Simulation summary

| formula | case | theory | remark | Bader charge of Cu (ground state) [e] | Bader charge of Cu (with the core hole, counting its charge) [e] |
|---|---|---|---|---|---|
| bare Cu(100) | surface Cu atom (bonded to 8 Cu, and to O of the adsorbate; 0.1 Å above the adsorbate-free surface's top heavy atom; one of 4 alike) beside intact adsorbed O3, coverage 0.99 per nm² | r2SCAN on r2SCAN+rVV10 geometries | at best metastable, as a reacted form is lower | 0.23 | 0.71 |